First-principles data

| formula | space group | method | result |
|---|---|---|---|
| MgIrAsO6 | P-31c | r2SCAN | single-crystal elastic constant C11 335 GPa; single-crystal elastic constant C12 154 GPa; single-crystal elastic constant C13 72.0 GPa; single-crystal elastic constant C33 163 GPa; single-crystal elastic constant C44 63.9 GPa; single-crystal elastic constant C15 -1.8 GPa |
| HfMoSn | I4mm, tetragonal | r2SCAN | single-crystal elastic constant C11 251 GPa; single-crystal elastic constant C12 104 GPa; single-crystal elastic constant C13 108 GPa; single-crystal elastic constant C33 268 GPa; single-crystal elastic constant C44 91.1 GPa; single-crystal elastic constant C66 102 GPa |
| Ba2CuO2F | R-3m, rhombohedral | r2SCAN | single-crystal elastic constant C11 83.9 GPa; single-crystal elastic constant C12 53.0 GPa; single-crystal elastic constant C13 39.8 GPa; single-crystal elastic constant C33 47.0 GPa; single-crystal elastic constant C44 14.3 GPa; single-crystal elastic constant C14 0.2 GPa |
| InBi4 | C2/m, monoclinic | r²SCAN+rVV10 | single-crystal elastic constant C11 83.7 GPa; single-crystal elastic constant C12 11.8 GPa; single-crystal elastic constant C13 22.8 GPa; single-crystal elastic constant C22 38.6 GPa; single-crystal elastic constant C23 44.8 GPa; single-crystal elastic constant C33 58.0 GPa |
| TbCl2F | C2/c | r2SCAN | single-crystal elastic constant C11 110 GPa; single-crystal elastic constant C12 47.0 GPa; single-crystal elastic constant C13 58.0 GPa; single-crystal elastic constant C22 76.3 GPa; single-crystal elastic constant C23 46.5 GPa; single-crystal elastic constant C33 116 GPa |
| Hf2Zr2Al3 | P6/mmm | r2SCAN | single-crystal elastic constant C11 263 GPa; single-crystal elastic constant C12 45.1 GPa; single-crystal elastic constant C13 57.6 GPa; single-crystal elastic constant C33 224 GPa; single-crystal elastic constant C44 88.7 GPa |
| Ba2TaWO6 | Fm-3m, cubic | r²SCAN+U | single-crystal elastic constant C11 348 GPa; single-crystal elastic constant C12 85.4 GPa; single-crystal elastic constant C44 77.7 GPa |
| La4MgMo2O12 | P-1, triclinic | r²SCAN+U | single-crystal elastic constant C45 2.5 GPa; single-crystal elastic constant C46 -4.2 GPa; single-crystal elastic constant C56 3.1 GPa |
| MnCr2SnO6 | R3, rhombohedral | r²SCAN+U | single-crystal elastic constant C11 340 GPa; single-crystal elastic constant C12 158 GPa; single-crystal elastic constant C13 134 GPa; single-crystal elastic constant C33 267 GPa; single-crystal elastic constant C44 101 GPa; single-crystal elastic constant C14 -3.7 GPa |
| o-silicon diphosphide | Pbam, orthorhombic | r²SCAN+rVV10 | single-crystal elastic constant C11 29.2 GPa; single-crystal elastic constant C12 7.1 GPa; single-crystal elastic constant C13 15.4 GPa; single-crystal elastic constant C22 31.2 GPa; single-crystal elastic constant C23 8.1 GPa; single-crystal elastic constant C33 181 GPa |
| Eu2PI | R-3m, rhombohedral | r²SCAN+rVV10 | single-crystal elastic constant C11 72.6 GPa; single-crystal elastic constant C12 16.6 GPa; single-crystal elastic constant C13 22.0 GPa; single-crystal elastic constant C33 55.6 GPa; single-crystal elastic constant C44 30.3 GPa; single-crystal elastic constant C14 11.2 GPa |
| AgBi5Nb4O18 | Cm, monoclinic | r2SCAN | single-crystal elastic constant C44 47.3 GPa; single-crystal elastic constant C55 39.7 GPa; single-crystal elastic constant C66 61.4 GPa; single-crystal elastic constant C15 14.6 GPa; single-crystal elastic constant C25 7.3 GPa; single-crystal elastic constant C35 5.8 GPa |
| Y2Ir4CuGe3 | P-4m2, tetragonal | r2SCAN | single-crystal elastic constant C11 228 GPa; single-crystal elastic constant C12 143 GPa; single-crystal elastic constant C13 148 GPa; single-crystal elastic constant C33 239 GPa; single-crystal elastic constant C44 40.5 GPa; single-crystal elastic constant C66 67.1 GPa |
| Ti6FeSb2 | P-62m, hexagonal | r2SCAN | single-crystal elastic constant C11 189 GPa; single-crystal elastic constant C12 106 GPa; single-crystal elastic constant C13 88.4 GPa; single-crystal elastic constant C33 169 GPa; single-crystal elastic constant C44 85.3 GPa |
| Ag6AlSn | P4/mmm, tetragonal | r2SCAN | single-crystal elastic constant C11 114 GPa; single-crystal elastic constant C12 90.8 GPa; single-crystal elastic constant C13 86.9 GPa; single-crystal elastic constant C33 113 GPa; single-crystal elastic constant C44 38.0 GPa; single-crystal elastic constant C66 43.7 GPa |
| TaFe4Ir | F-43m, cubic | r2SCAN | single-crystal elastic constant C11 306 GPa; single-crystal elastic constant C12 158 GPa; single-crystal elastic constant C44 109 GPa |
| C10H8N2S | P-1, triclinic | r²SCAN+rVV10 | single-crystal elastic constant C45 -1.5 GPa; single-crystal elastic constant C46 -0.4 GPa; single-crystal elastic constant C56 0.7 GPa |
| C17H19ClN2O3 | C2 | r²SCAN+rVV10 | single-crystal elastic constant C46 -0.9 GPa |
| Sc4HfRu5 | P4/mmm | r2SCAN | single-crystal elastic constant C11 299 GPa; single-crystal elastic constant C12 95.6 GPa; single-crystal elastic constant C13 95.4 GPa; single-crystal elastic constant C33 290 GPa; single-crystal elastic constant C44 50.7 GPa; single-crystal elastic constant C66 57.2 GPa |
| Mn2Pd3Au6 | C2/m, monoclinic | r2SCAN | single-crystal elastic constant C44 55.8 GPa; single-crystal elastic constant C55 39.7 GPa; single-crystal elastic constant C66 55.2 GPa; single-crystal elastic constant C15 -13.0 GPa; single-crystal elastic constant C25 -1.0 GPa; single-crystal elastic constant C35 15.2 GPa |
| BaCuMnTe3 | Cmcm, orthorhombic | r²SCAN+rVV10 | single-crystal elastic constant C44 14.6 GPa; single-crystal elastic constant C55 10.4 GPa; single-crystal elastic constant C66 24.8 GPa |
| ZrRu6P4 | P-6m2, hexagonal | r2SCAN | single-crystal elastic constant C11 439 GPa; single-crystal elastic constant C12 178 GPa; single-crystal elastic constant C13 185 GPa; single-crystal elastic constant C33 397 GPa; single-crystal elastic constant C44 85.0 GPa |
| Ti8In4CN3 | P-3m1, trigonal | r2SCAN | single-crystal elastic constant C11 261 GPa; single-crystal elastic constant C12 61.7 GPa; single-crystal elastic constant C13 98.9 GPa; single-crystal elastic constant C33 261 GPa; single-crystal elastic constant C44 101 GPa; single-crystal elastic constant C14 1.2 GPa |
| CsLuP2O7 | P21/c, monoclinic | r2SCAN | single-crystal elastic constant C46 -1.5 GPa |